Simulation summary

## EuTiSbO6 [P312]
r²SCAN results
electron effective mass: 10.00 m_e

## C6H4HgN4S2 [C2/c, #15]
r2SCAN+rVV10 results
electron effective mass: 4.60 m_e

## NpIn2TlBr6 [R3, #146]
r2SCAN+rVV10 results
electron effective mass: 31.00 m_e

## Ca2NAt [R-3m]
r²SCAN results
electron effective mass: 0.27 m_e

## CdSrSbH [P3m1, #156]
r²SCAN results
electron effective mass: 0.27 m_e

## PuMnBa2S5 [Cmc21, #36]
r2SCAN+rVV10 results
electron effective mass: 45.00 m_e

## Ga2H3P3O9 [P63/m, #176]
r²SCAN results
electron effective mass: 0.86 m_e

## PuCsF5 [C2/c, #15]
r²SCAN results
electron effective mass: 19.00 m_e

## Cr2MnAg2Se6 [C2/m, #12]
r²SCAN results
electron effective mass: 1.60 m_e

## VLi2TeO6 [Pnn2, #34]
r²SCAN results
electron effective mass: 2.10 m_e

## CrRbBr3 [P-1, #2]
r2SCAN+U+rVV10 results
electron effective mass: 3.90 m_e

## Be2HgRb2Br6 [P-1, #2]
r2SCAN+rVV10 results
electron effective mass: 2.10 m_e

## Mg14CuCaO16 [Pmmm, #47]
r²SCAN results
electron effective mass: 5.00 m_e

## Cs2SBr4 [I4/mmm, #139]
r2SCAN+rVV10 results
electron effective mass: 0.76 m_e

## rhombohedral BiAgSe2
r²SCAN results
electron effective mass: 0.19 m_e

## Ba3CaRuO6 [R-3c]
r²SCAN results
electron effective mass: 9.00 m_e